Calculated properties

Task: estimate the DFT-r2SCAN result for Fe4CoIr (space group C2/m).
Answer: site moments (Co) 2.01 μB and site moments (Ir) 0.82 μB

Task: estimate the r²SCAN+rVV10 result for Cs2KAlP2 (space group Ibam).
Answer: distance to the next valence band 0.30 eV

Task: estimate the r²SCAN+rVV10 result for Fr2NaAcI6 (space group Fm-3m).
Answer: calculated least direct gap 4.09 eV, calculated band gap with spin-orbit coupling 3.88 eV and calculated least direct gap with spin-orbit coupling 3.88 eV

Q: What does DFT-r2SCAN give for MgZrMn4 (space group F-43m)?
A: The states at the Fermi level per eV per atom of its element (Zr 4d) is 0.99 and the states at the Fermi level per eV per atom of its element (Mn 3d) is 0.54.

Task: estimate the DFT-r2SCAN result for YAg2In (space group P63/mmc).
Answer: mean Bader charge (Y) 1.72 e, mean Bader charge (Ag) -0.83 e and mean Bader charge (In) -0.05 e

Q: What does DFT-HSE06 give for Ba3LaYS6 (space group R-3c)?
A: The calculated least direct gap is 3.15 eV and the calculated band gap with spin-orbit coupling is 3.08 eV.

Q: What does DFT-r2SCAN give for Ba2Mg5Ag5 (space group Pmmm)?
A: The resistivity times mean free path along worst axis is 24.4 ×10⁻¹⁶ Ω m² and the spin polarisation of current is -6 %.

Task: estimate the r²SCAN+rVV10 result for C6H8CuN10O2 (space group P21/c).
Answer: magnetisation 0.047 T

Q: What does DFT-r2SCAN give for Ti6InGa (space group P-6m2)?
A: The volume is 17.2 Å³/atom.

Q: What does r²SCAN shifted to the HSE06 gap with spin–orbit coupling give for SrMgUO5 (space group C2/c)?
A: The onset of direct absorption at 1 per μm is 3.93 eV, the calculated onset above band gap is 0.19 eV, the onset of direct absorption at 10 per μm is 4.93 eV, the direct absorption at 589 nm is 0.00 per μm and the efficiency of an ideal solar cell 0.5 μm thick by direct absorption is 0.1 %.

Task: estimate the DFT-r2SCAN result for K8Au2OSe (space group Cmmm).
Answer: width of hyperbolic range 0.00 eV and mean interband ε2 from 800 to 2500 nm 6.8

Q: What does DFT-r2SCAN give for Sr2PdInO6 (space group P21/c)?
A: The formation energy is -1.85 eV/atom.

Task: estimate the DFT-HSE06 result for Tm6UO12 (space group R-3) (remark: 4f levels left out).
Answer: calculated band gap 3.72 eV

Task: estimate the r²SCAN+rVV10 result for Sb2Te5 (space group C2/m).
Answer: electron effective mass 0.18 m_e

Task: estimate the r²SCAN+rVV10 result for BaSrMgP2 (space group Cmc21).
Answer: shear modulus 25.4 GPa, Young's modulus 63.4 GPa, Poisson ratio 0.25, density 3.66 g/cm³, hydrostatic bulk modulus 40.7 GPa and universal anisotropy index 0.61

Q: What does r²SCAN+rVV10 give for KZnRuCl6 (space group P312)?
A: The magnetic moment is 0.11 μB/atom.

Task: estimate the DFT-r2SCAN result for Ni3Zn3Ge (space group R-3m).
Answer: unscreened plasma energy of free electrons 5.38 eV, least unscreened plasma energy over polarisations 5.32 eV, lowest plasmon 14.51 eV, plasmonic quality −ε1/ε2 at 633 nm 0.56, sunlight absorbed by an opaque piece 35 % and daylight through a 10 nm film 38 %

Task: estimate the r²SCAN+rVV10 result for Ag2AuSbSe4 (space group I-4).
Answer: nearest neighbours (Sb–Se) 2.55 Å, nearest neighbours (Au–Se) 2.57 Å and nearest neighbours (Ag–Se) 2.62 Å

Task: estimate the DFT-r2SCAN result for CaNiAlSi2 (space group I-4m2).
Answer: field gradient Vzz (Si) 1.70 ×10²¹ V/m² and field gradient's asymmetry (Si) 0.21

Task: estimate the r²SCAN with spin–orbit coupling result for C22H38O6 (space group P1).
Answer: valence spin splitting 0.00 meV and conduction spin splitting 0.00 meV

Task: estimate the DFT-r2SCAN result for Ca2Pt6Ge3 (space group P-62m).
Answer: reflectance (450 nm) 50 %, reflectance (550 nm) 48 %, reflectance (633 nm) 50 % and reflectance (650 nm) 52 %

Task: estimate the r²SCAN+rVV10 result for Na3AgPu2Se6 (space group C2/m).
Answer: magnetic moment 0.00 μB/atom

Q: What does DFT-r2SCAN give for Sc4AgInAl2 (space group R-3m)?
A: The elastic constant (C11) is 156 GPa, the elastic constant (C12) is 53.7 GPa, the elastic constant (C13) is 33.9 GPa, the elastic constant (C33) is 175 GPa, the elastic constant (C44) is 31.5 GPa and the elastic constant (C14) is -29.2 GPa.

Task: estimate the r²SCAN+rVV10 shifted to the HSE06 gap result for C18H24MgN2O10 (space group P-1).
Answer: onset of direct absorption at 1 per μm 4.18 eV, calculated onset above band gap 0.01 eV, onset of direct absorption at 10 per μm 4.19 eV, direct absorption at 589 nm 0.00 per μm and efficiency of an ideal solar cell 0.5 μm thick by direct absorption 0.0 %

Q: What does r²SCAN shifted to the HSE06 gap with spin–orbit coupling give for CaLa2Te4 (space group I-42d)?
A: The refractive index at long wavelengths is 3.07, the electronic permittivity is 9.41, the refractive index at 589 nm is 3.75, the birefringence at long wavelengths is 0.033, the birefringence at 589 nm is 0.051 and the onset of direct absorption at 1 per μm is 1.85 eV.

Q: What does DFT-r2SCAN give for Hf2GeSb3 (space group P-4m2)?
A: The interband ε2 (0.5 eV) is 36, the interband ε2 (0.75 eV) is 23, the interband ε2 (1 eV) is 23, the interband ε2 (1.25 eV) is 19, the interband ε2 (1.5 eV) is 17 and the interband ε2 (2 eV) is 24.

Q: What does DFT-r2SCAN give for tin-119 Mössbauer spectra of Y5Ga2Sn2 (space group Cmce)?
A: The isomer shift against CaSnO3 or SnO2 (Sn) is 1.92 mm/s, the quadrupole splitting (Sn) is -1.12 mm/s, the field gradient Vzz (Sn) is 13.5 ×10²¹ V/m² and the field gradient's asymmetry (Sn) is 0.09.

Task: estimate the DFT-r2SCAN result for GdHg3 (space group P63/mmc).
Answer: interband ε2 (0.5 eV) 120, interband ε2 (0.75 eV) 60, interband ε2 (1 eV) 46, interband ε2 (1.25 eV) 29, interband ε2 (1.5 eV) 23 and interband ε2 (2 eV) 14

Q: What does r²SCAN shifted to the HSE06 gap give for Y9Al5S21 (space group R3)?
A: The refractive index at long wavelengths is 2.46, the electronic permittivity is 6.07, the refractive index at 589 nm is 2.59, the birefringence at long wavelengths is 0.011, the birefringence at 589 nm is 0.012 and the Abbe number is 16.

Q: What does DFT-r2SCAN give for SrCa14Y (space group Amm2)?
A: The density is 1.77 g/cm³.

Task: estimate the r²SCAN+rVV10 result for CsMgPS4 (space group P21/m).
Answer: electron mass (along b) 0.45 m_e, electron mass (at 16° from [10−1]) 0.73 m_e and electron mass (at 8° from [101]) 1.6 m_e

Q: What does DFT-r2SCAN give for Ti4C3P (space group P63/mmc)?
A: The colour CIELAB (L*) is 74, the colour CIELAB (a*) is 0.00, the colour CIELAB (b*) is -1 and the colour CIELAB (C*) is 1.